* HCl on clean Ru(0001), non-dissociative adsorption, θ = 0.99 nm⁻²: r2SCAN+rVV10 (remark: at best metastable, as a reacted form is lower in r2SCAN+rVV10) shortest Cl_ads–Ru_surf bond distance 2.57 Å, maximum adsorption-induced Cl–H bond length change 0.018 Å